{"formula": "F6OsRb", "sg": "No. 166", "xc": "r2SCAN", "remark": "doubtful", "reciprocal of the direction-averaged inverse hole effective mass [m_0]": 6.671}